Simulation summary

compound & theory & remark & E$_m$(Au_Ir–V_Ir) along [1$\bar{1}$0] [eV] & E$_m$(Au_Ir–V_Ir) along [33$\bar{2}$] [eV] \\
\hline
diffusion of Au along the Σ11 (113)[1$\bar{1}$0] symmetric tilt GB in fcc Ir & RPBE & the same calculation in r2SCAN missed its lab check & 1.60 & 2.49 \\